First-principles data

the reaction Ru(Me-amd)2(CO)2* → Ru(Me-amd)2(CO)* + CO* on Ru(0001) precovered with 12.6 Si per nm², 1.59 nm² cell, Me-amd: N,N'-dimethylacetamidinate by harmonic transition-state theory on optB88-vdW//rev-vdW-DF2 (remark: the same calculation in rev-vdW-DF2 missed its lab check on clean surfaces' barriers; the surface itself rearranges; an adsorbed state may be short-lived; the layer has a lower arrangement that the search missed; the layer rearranges into a lower form than its reference; the search may have missed a lower arrangement of the layer; DFT didn't follow the whole path; may be too fast, as any rise to the separated fragments isn't counted) → 200 °C forward rate constant, log10(k/s⁻¹) 4.2, 300 °C forward rate constant, log10(k/s⁻¹) 5.2, 400 °C forward rate constant, log10(k/s⁻¹) 5.8